Computed values

Compound; Case; Method; Remark; Result
reaction Sc(MeCp)3* → Sc(cyclo[C(CH2)CHCHCHCH])(MeCp)2* + H* on Al/Sc-terminated Al3Sc(111) precovered with 10.3 Sc per nm²; surface cell area 2.03 nm²; optB88-vdW//rev-vdW-DF2; "the same calculation in rev-vdW-DF2 missed its lab check on clean surfaces' barriers; the surface itself rearranges; only an estimate, as no saddle converged; a reactant or product has no intact minimum"; ETS − E(gas-phase reactant) -3.63 eV
gallium zinc oxide (amorphous, 1 Ga per 2 Zn); "H atom (neighbours Zn at 1.62 Å (which has 2 O), Zn at 1.69 Å (3 O); nearest O at 2.67 and 2.75 Å) at an O vacancy holding one H (charge 0; as H on metal; the missing O was bonded to 1 Ga and 2 Zn; nearest metals Zn at 1.2 Å, Ga at 1.7 Å, Zn at 2.5 Å, Zn at 3.3 Å and Ga at 3.4 Å)"; r2SCAN; "not checked against measurements; a learned potential made the glass; it may ionize in a larger cell; this form is never the stable one in HSE06"; "A_iso(¹H) 218 MHz; ¹H hyperfine coupling tensor principal component (smallest in magnitude) 211 MHz; principal ¹H hyperfine coupling constant of intermediate magnitude 213 MHz; principal ¹H hyperfine coupling constant of greatest magnitude 228 MHz"